Computed values

| Crystal | Symmetry | Functional | Result |
|---|---|---|---|
| IInSbSc | P-6m2, no. 187 | rev-vdW-DF2 | formation energy -0.52 eV/atom |
| Mo2Se3Te | P3m1, no. 156 | r2SCAN+D3(BJ) | volume 21.6 Å³/atom |